DFT results

Q: What does HSE06+D3(BJ) give for As₃BiS₂Te₄ (No. 160) (on the lattice of BiSb3S2Te4)?
A: The calculated direct band gap is 0.616 eV.